DFT results

rhombohedral TlAlP₂ (space group R3m)
functional: GGA-PBEsol
lowest q = 0 optical phonon frequency ν_opt (minus sign if imaginary): 60.89 cm-1

NaTaSeS (space group P-6m2)
functional: LDA
calculated Eg: 0.5 eV

tetragonal ZrTiO₄ (space group I4̄m2)
functional: r²SCAN
electron effective mass: 0.81 m0

cubic MoRu₃ (space group Pm3̄m)
functional: GGA-PBEsol
calculated Eg: 0.0 eV